Calculated properties

Q: What does PBEsol give for a (11-20)-oriented surface of LiBa2CuP2 (P-6m2, No. 187) (4.3 Å film)?
A: The electron affinity χ is 1.7 eV.